Computed values

monoclinic ordered Sn0.5Si0.5O2 [P2] by SevenNet-0 (machine-learned potential) => bulk modulus K 22 GPa
ScGe2SbSe5, Sn at the Sb position in a sheet, site fraction 1/4 by DFT (PBEsol) (remark: doubtful: it includes the strain energy of another functional's geometry) => energy of substitution -0.19 eV
Mg2SSe [P3m1], Cl substituting for Se (site 1 of 2), 1 in 8 by SevenNet-l3i5 (machine-learned potential) => energy of substitution -0.35 eV
NaLiSe [F-43m], (110) surface, 9.2 Å film by DFT (PBE) (remark: doubtful: the cells may differ in a second way, such as a distortion that only some of them made, so their differences needn't come from the stated change) => ⟨d_NN⟩ 2.647 Å, slab thickness between the outermost nuclei 7.892 Å, min. internuclear distance 2.535 Å
(100) orthorhombic PtNiSi2 surface [Pmn21], 3.5-Å-thick slab by DFT (PBEsol) (remark: doubtful: it includes the strain energy of another functional's geometry) => surface energy 1.97 J m⁻²
(110) fcc copper surface, 6.3-Å-thick slab by LDA (VWN) (remark: doubtful) => density of states within about 0.2 eV of the Fermi energy 0.353 states/eV per atom
HfZrTi2Si4Ge4 [P2] by DFT (PBEsol) => cell volume per atom 15.7 Å^3/atom
rhombohedral CoRu [R-3m] by DFT (PBEsol) => lattice constant a 2.581 Å, lattice parameter c 12.38 Å, crystal density 11.16 g/cc, ⟨d_NN⟩ 2.545 Å, min. internuclear distance 2.545 Å